Calculated properties

Task: estimate the MACE-MPA-0 (machine-learned potential) result for AlBNP in P3m1.
Answer: heat of formation -0.7 eV per atom

Q: What does LDA give for trigonal CrMoN2 in #156 (4/4 superlattice)?
A: The heat of formation is -0.9 eV per atom.

Task: estimate the PBE result for cubic barium metastannate (remark: doubtful: it includes the strain energy of another functional's geometry).
Answer: heat of formation -2.2 eV per atom

Task: estimate the PBE+D3(BJ) result for ZrCl4 in P2/c.
Answer: heat of formation -1.9 eV per atom
Measurements on it find a formation enthalpy of -981.8 kJ/mol.

Task: estimate the r²SCAN result for orthorhombic HfMoV2O8 in #21 (1/1 superlattice) (remark: doubtful: it includes the strain energy of another functional's geometry).
Answer: heat of formation -2.7 eV per atom

Task: estimate the PET-OMAD-S (machine-learned potential) result for trigonal YSc2N3 in #164.
Answer: heat of formation -2.0 eV per atom

Q: What does LDA give for HfZrN in Cmmm (1 + 1 superlattice) (remark: doubtful: it includes the strain energy of another functional's geometry)?
A: The heat of formation is -1.5 eV per atom.

Q: What does PBE give for HfTiNb2N4 in P2/m?
A: The heat of formation is -1.5 eV per atom.

Q: What does PBE give for an isolated sheet of Bi3N4 (remark: doubtful: it includes the strain energy of another functional's geometry)?
A: The heat of formation is 1.1 eV per atom.

Task: estimate the PBEsol result for orthorhombic BaSrPt2Al2 in #25 (1/1 superlattice).
Answer: heat of formation -0.7 eV per atom

Task: estimate the r2SCAN+rVV10 result for La2Pt2SiGe in Imm2 (1 + 1 superlattice) (remark: doubtful: it includes the strain energy of another functional's geometry).
Answer: heat of formation -1.2 eV per atom

Q: What does LDA give for Ti2CuRuNi2Al2 in P4mm (2 + 2 superlattice) (remark: doubtful: it includes the strain energy of another functional's geometry)?
A: The heat of formation is -0.5 eV per atom.

Q: What does LAK give for CsKSn2I6 in P4/mmm (1 + 1 superlattice) (remark: doubtful: it includes the strain energy of another functional's geometry)?
A: The heat of formation is -1.1 eV per atom.

Task: estimate the LDA result for Zn2TeSe in P3m1.
Answer: heat of formation -0.5 eV per atom

Task: estimate the LDA result for hexagonal NbMoS4 in #187 (remark: doubtful: it includes the strain energy of another functional's geometry).
Answer: heat of formation -1.1 eV per atom

Task: estimate the PBE+D3(BJ) result for an isolated sheet of In2TeSe.
Answer: heat of formation -0.3 eV per atom

Q: What does r²SCAN give for Na6ZnAl2 in C2/m (remark: doubtful: it includes the strain energy of another functional's geometry)?
A: The heat of formation is 0.1 eV per atom.

Q: What does LAK give for KLaBi in Imm2 (remark: doubtful: it includes the strain energy of another functional's geometry)?
A: The heat of formation is -0.5 eV per atom.

Q: What does MACE-MPA-0 (machine-learned potential) give for orthorhombic LaTeBr in #62?
A: The heat of formation is -1.9 eV per atom.

Task: estimate the r²SCAN result for orthorhombic AuCuSn2 in #51 (remark: doubtful: it includes the strain energy of another functional's geometry).
Answer: heat of formation 0.0 eV per atom

Q: What does PBE give for InAlNSb in P3m1?
A: The heat of formation is 0.0 eV per atom.

Q: What does r²SCAN give for monoclinic HfTiTaNbN4 in #10 (1/1 superlattice)?
A: The heat of formation is -1.5 eV per atom.

Q: What does PET-OMAD-S+D3(BJ) (machine-learned potential) give for MgSiS3 in Cc?
A: The heat of formation is -1.0 eV per atom.

Q: What does MS2 give for monoclinic Na2BiSbS3Te in #8 (1/1 superlattice) (remark: doubtful: it includes the strain energy of another functional's geometry)?
A: The heat of formation is -0.7 eV per atom.